{"compound": "monoclinic BaHfSi2O7", "space_group": "C2, No. 5", "method": "hybrid DFT (HSE06)", "calculated smallest valence-to-conduction band separation at the same k-point [eV]": 6.73, "calculated band gap in the presence of spin-orbit coupling [eV]": 6.64, "calculated E_g^dir (with SOC) [eV]": 6.73}
{"compound": "monoclinic Mg8GaSn2", "space_group": "C2/m, No. 12", "method": "DFT (r2SCAN)", "worst-axis ρ_0λ [×10⁻¹⁶ Ω m²]": 16.0}